Computed values

Task: estimate the r2SCAN + a Boltzmann size-effect model result for L12 PtCu3 (monocrystalline with (001) top facet, current flow in the plane of that facet and normal to [100], zero surface specularity) (remark: not checked against measurements; its bulk resistivity comes from a calculation that missed its lab check).
Answer: square-wire resistivity at 295 K (5 nm wide) 17.1 μΩ cm, square-wire resistivity at 295 K (10 nm wide) 10.4 μΩ cm and square-wire resistivity at 295 K (20 nm wide) 6.83 μΩ cm

Q: What does r2SCAN+SOC + a Boltzmann size-effect model give for ScRuSi (Pnma) (averaged over orientations, single crystal with fully diffuse surfaces) (remark: not checked against measurements; its bulk resistivity comes from a calculation that missed its lab check)?
A: The square-wire resistivity at 295 K (5 nm wide) is 120 μΩ cm, the square-wire resistivity at 295 K (10 nm wide) is 103 μΩ cm, the square-wire resistivity at 295 K (20 nm wide) is 95.0 μΩ cm and the square-wire resistivity at 295 K (50 nm wide) is 90.4 μΩ cm.